[PBEsol on rescaled r2SCAN geometries] CuAl2 [I4/mcm, tetragonal], free-standing 1.98 nm thick (110) film, 19 atomic layers, both faces Al-terminated and cut 0.77 Å above the next Cu layer, 300 K, current along [1-1-1] (remark: not checked against measurements): G_ball/W = 23.5 G₀/nm, area-normalized ballistic conductance = 0.918 ×10¹⁵ S/m², conductance per unit cross section relative to bulk in the ballistic limit = 0.934, electrical conductivity normalized to the bulk value for the same constant relaxation time = 0.786
[PBEsol + non-self-consistent spin-orbit coupling on rescaled r2SCAN geometries] RuAl [Pm-3m, cubic], free-standing 0.63 nm thick (110) film, 3 atomic layers, 300 K, current along [001] (remark: not checked against measurements): G_ball/W = 8.51 G₀/nm, area-normalized ballistic conductance = 1.04 ×10¹⁵ S/m², conductance per unit cross section relative to bulk in the ballistic limit = 0.825, electrical conductivity normalized to the bulk value for the same constant relaxation time = 0.542
[r2SCAN meta-GGA] Rh [Fm-3m], free-standing 0.66 nm thick (111) film, 3 atomic layers, with 8 O atoms/nm² adsorbed in an ordered layer on the top face, 300 K, current along [1-21] (remark: not checked against measurements; magnetic here, unlike the bulk, perhaps spuriously; functionals differ widely on its moments): G_ball/W = 12.3 G₀/nm, area-normalized ballistic conductance = 1.45 ×10¹⁵ S/m², conductance per unit cross section relative to bulk in the ballistic limit = 0.626, electrical conductivity normalized to the bulk value for the same constant relaxation time = 0.416, majority-spin fraction of the ballistic conductance = 49 %, ballistic conductance normalized to the clean-film value in the same crystallographic direction = 0.716
[r2SCAN meta-GGA] TiSi2 [Fddd, orthorhombic], free-standing 1.24 nm thick (010) film, with a the shortest axis and c the longest, 18 atomic layers, both faces Si-terminated and cut 0.72 Å above the next Ti layer, 300 K, current along [10-1] (remark: not checked against measurements): G_ball/W = 7.36 G₀/nm, area-normalized ballistic conductance = 0.461 ×10¹⁵ S/m², conductance per unit cross section relative to bulk in the ballistic limit = 0.792, electrical conductivity normalized to the bulk value for the same constant relaxation time = 0.576
[PBEsol + non-self-consistent spin-orbit coupling on rescaled r2SCAN geometries] PtSi [Pnma, orthorhombic], free-standing 0.56 nm thick (100) film, 8 atomic layers, both faces Si-terminated and cut 0.96 Å above the next Pt layer, 300 K, current along [010] (remark: not checked against measurements): ballistic electrical conductance per unit width with a rigid -0.2 eV shift of the Fermi level = 4.58 G₀/nm, ballistic electrical conductance per unit width with a rigid -0.1 eV shift of the Fermi level = 4.57 G₀/nm, ballistic electrical conductance per unit width with a rigid +0.1 eV shift of the Fermi level = 4.76 G₀/nm, ballistic electrical conductance per unit width with a rigid +0.2 eV shift of the Fermi level = 4.19 G₀/nm
[RPBE on rescaled r2SCAN geometries] Cu [Fm-3m, cubic], free-standing 1.14 nm thick (110) film, 9 atomic layers, 300 K, current along [001] (remark: not checked against measurements): G_ball/W = 13.5 G₀/nm, area-normalized ballistic conductance = 0.894 ×10¹⁵ S/m², conductance per unit cross section relative to bulk in the ballistic limit = 0.851, electrical conductivity normalized to the bulk value for the same constant relaxation time = 0.751
[RPBE on rescaled r2SCAN geometries] TaAs [I41md, tetragonal], free-standing 0.69 nm thick (100) film, 4 atomic layers, 300 K, current along [001] (remark: not checked against measurements; very sensitive to the Fermi level): ballistic electrical conductance per unit width with a rigid -0.2 eV shift of the Fermi level = 2.28 G₀/nm, ballistic electrical conductance per unit width with a rigid -0.1 eV shift of the Fermi level = 1.50 G₀/nm, ballistic electrical conductance per unit width with a rigid +0.1 eV shift of the Fermi level = 1.79 G₀/nm, ballistic electrical conductance per unit width with a rigid +0.2 eV shift of the Fermi level = 2.79 G₀/nm
[RPBE on rescaled r2SCAN geometries] TaP [I41md, tetragonal], free-standing 1.16 nm thick (100) film, 7 atomic layers, 300 K, current along [001] (remark: not checked against measurements): ballistic electrical conductance per unit width with a rigid -0.2 eV shift of the Fermi level = 2.89 G₀/nm, ballistic electrical conductance per unit width with a rigid -0.1 eV shift of the Fermi level = 2.50 G₀/nm, ballistic electrical conductance per unit width with a rigid +0.1 eV shift of the Fermi level = 1.80 G₀/nm, ballistic electrical conductance per unit width with a rigid +0.2 eV shift of the Fermi level = 2.19 G₀/nm
[RPBE on rescaled r2SCAN geometries] CoSi2 [Fm-3m, cubic], free-standing 1.84 nm thick (111) film, 18 atomic layers, both faces Si-terminated and cut 0.77 Å above the next Co layer, with 8.2 O atoms/nm² adsorbed in an ordered layer on the top face, 300 K, current along [1-21] (remark: not checked against measurements): G_ball/W = 17.4 G₀/nm, area-normalized ballistic conductance = 0.722 ×10¹⁵ S/m², conductance per unit cross section relative to bulk in the ballistic limit = 0.905, electrical conductivity normalized to the bulk value for the same constant relaxation time = 0.681, ballistic conductance normalized to the clean-film value in the same crystallographic direction = 0.908
[RPBE on rescaled r2SCAN geometries] TiAl [P4/mmm, tetragonal], free-standing 0.46 nm thick (111) film, indices of the four-atom cell, 2 atomic layers, 300 K, current along [1-10] (remark: not checked against measurements; a lower magnetic state may have been missed): G_ball/W = 4.26 G₀/nm, area-normalized ballistic conductance = 0.706 ×10¹⁵ S/m², conductance per unit cross section relative to bulk in the ballistic limit = 0.838, electrical conductivity normalized to the bulk value for the same constant relaxation time = 0.742, majority-spin fraction of the ballistic conductance = 35 %
[PBEsol on rescaled r2SCAN geometries] RhAl [Pm-3m, cubic], free-standing 0.63 nm thick (110) film, 3 atomic layers, with 8 N atoms/nm² adsorbed in an ordered layer on the top face, 300 K, current along [1-10] (remark: not checked against measurements; functionals differ widely on its moments): ballistic electrical conductance per unit width with a rigid -0.2 eV shift of the Fermi level = 5.90 G₀/nm, ballistic electrical conductance per unit width with a rigid -0.1 eV shift of the Fermi level = 5.56 G₀/nm, ballistic electrical conductance per unit width with a rigid +0.1 eV shift of the Fermi level = 4.03 G₀/nm, ballistic electrical conductance per unit width with a rigid +0.2 eV shift of the Fermi level = 3.12 G₀/nm
[RPBE on rescaled r2SCAN geometries] Mo2N [I41/amd, tetragonal], free-standing 0.4 nm thick (001) film, 6 atomic layers, 300 K, current along the more conductive in-plane <100> axis (remark: not checked against measurements): G_ball/W = 4.81 G₀/nm, area-normalized ballistic conductance = 0.933 ×10¹⁵ S/m², conductance per unit cross section relative to bulk in the ballistic limit = 1.01, electrical conductivity normalized to the bulk value for the same constant relaxation time = 1.40